PBEsol+DMFT predicts that TiAl3 (space group P63/mmc) has a long-time d-shell moment in the paramagnet (maximum over sites) of 0.201 μB and a max. d-shell μ_inst of 1.673 μB. PBEsol+DMFT predicts that Sn6Ru17FeSc12 (space group P-31m) has a long-time d-shell moment in the paramagnet (maximum over sites) of 2.035 μB and a max. d-shell μ_inst of 2.378 μB. PBEsol+DMFT predicts that Y2CrMnO6 (space group P21/c) (remark: not the ground state) has a long-time d-shell moment in the paramagnet (maximum over sites) of 3.845 μB and a max. d-shell μ_inst of 3.927 μB. PBEsol+DMFT gives Sb-site Ge (9-fold site) in Co6CaSb4 (space group P-6m2) (1/12 substitution) a long-time d-shell moment in the paramagnet (maximum over sites) of 0.279 μB and a max. d-shell μ_inst of 1.407 μB.